DFT results

Calculations on V_Y⁰ in AlZnCuY3Mg3 (P-6) (27-atom cell) with HSE06 yield a density of states within about 0.4 eV of the Fermi energy of 0.586 states/eV per atom.
Calculations on Li_Ga in GaRhSr2 (R3m) (1 in 7) with PBEsol yield a density of states within about 0.4 eV of the Fermi energy of 0.704 states/eV per atom.
With SCAN, we obtain for V_Si⁰ (site 4 of 6) in GeSi6C (Pmm2) (32-atom cell) a density of states within about 0.4 eV of the Fermi energy of 0.107 states/eV per atom.
With r2SCAN+SOC, we obtain for V_Nb⁰ (next to 4 C and 1 N) in NbTiCN (P-6m2) (36-atom cell) a density of states within about 0.4 eV of the Fermi energy of 0.376 states/eV per atom.
With optPBE-vdW, we obtain for V_Ca⁰ (next to 12 Au and 4 Sn) in Sn3Au8Ca3 (P-1) (28-atom cell) a density of states within about 0.4 eV of the Fermi energy of 0.388 states/eV per atom.
With HSE06+D3(BJ), we obtain for Cl_Te (site 4 of 4) in Sb4AsTe7 (P-3m1) (14.3% Cl) a density of states within about 0.4 eV of the Fermi energy of 0.298 states/eV per atom.
Calculations on Ni2B (I4/mcm) with r2SCAN+rVV10 yield a density of states within about 0.4 eV of the Fermi energy of 0.621 states/eV per atom.
With PBEsol, we obtain for Al_Ni (site 3 of 3) in Ni3Pd4VGe4 (P-4m2) (1 in 12) a density of states within about 0.4 eV of the Fermi energy of 0.581 states/eV per atom, a spin polarization P close to the Fermi level of -4.84 % and a largest on-site spin moment of 1.069 μ_B.
With HSE06, we obtain for RuWHfC (P-6m2) a density of states within about 0.4 eV of the Fermi energy of 0.398 states/eV per atom.
With r2SCAN+D3(BJ), we obtain for Sn_S in 1T-VS2 (P-3m1) (1 in 18) a density of states within about 0.4 eV of the Fermi energy of 0.418 states/eV per atom, a spin polarization P close to the Fermi level of 81.39 %, a net spin magnetic moment per cell of 12.99 μ_B and a largest on-site spin moment of 1.438 μ_B.
Calculations on Ni_Sb⁰ (5-fold site) in Sn2Ni3Sb2 (P1) (35-atom cell) with PBEsol yield a density of states within about 0.4 eV of the Fermi energy of 0.489 states/eV per atom.
With AM05, we obtain for Lu_Ca in infinite-layer CuCaO2 (1 in 8) a density of states within about 0.4 eV of the Fermi energy of 0.167 states/eV per atom.
With r2SCAN+D3(BJ)-ATM, we obtain for V_Cu⁰ in Cu4Nb4TaSi4 (I4/m) (26-atom cell) a density of states within about 0.4 eV of the Fermi energy of 0.336 states/eV per atom.
With optB88-vdW, we obtain for Nb_Zr in L12 Al3Zr (Pm-3m) (1 in 8) a density of states within about 0.4 eV of the Fermi energy of 0.450 states/eV per atom.
Calculations on RhIr2Cr (I-4m2) with HSE06 yield a density of states within about 0.4 eV of the Fermi energy of 0.621 states/eV per atom, a spin polarization P close to the Fermi level of 17.78 % and a largest on-site spin moment of 3.125 μ_B.
Calculations on Pb_Ru in B2 RuV (1 in 16) with optB88-vdW yield a density of states within about 0.4 eV of the Fermi energy of 1.611 states/eV per atom.
Calculations on ZnAgSr (P-62m) with BEEF-vdW yield a density of states within about 0.4 eV of the Fermi energy of 0.631 states/eV per atom.
Calculations on a neutral Ti-on-Ta antisite in Hf2TiTaN (P4/mmm) (30-atom cell) with vdW-DF yield a density of states within about 0.4 eV of the Fermi energy of 0.793 states/eV per atom.
Calculations on Zn_Au in InAuHf (Cmcm) (1 in 10) with BLYP yield a density of states within about 0.4 eV of the Fermi energy of 0.401 states/eV per atom.
Calculations on the (11-20) surface of MnSe (P63/mmc) (5.6 Å film) with r2SCAN (remark: not the ground state) yield a density of states within about 0.4 eV of the Fermi energy of 0.497 states/eV per atom, a spin polarization P close to the Fermi level of 22.63 % and a largest on-site spin moment of 4.193 μ_B.
Calculations on Hf_Y in AlPt2Y3Mg3 (P31m) (1 in 9) with LDA yield a density of states within about 0.4 eV of the Fermi energy of 0.671 states/eV per atom.
Calculations on SrLaTi2O6 (I-42m) with HSE06 yield a density of states within about 0.4 eV of the Fermi energy of 0.242 states/eV per atom.
Calculations on RhIr5Hf6 (P-1) with HSE06 yield a density of states within about 0.4 eV of the Fermi energy of 0.356 states/eV per atom.
Calculations on CsCl-type CoSi (Pm-3m) with r2SCAN yield a density of states within about 0.4 eV of the Fermi energy of 0.522 states/eV per atom, a spin polarization P close to the Fermi level of -64.04 % and a largest on-site spin moment of 0.920 μ_B.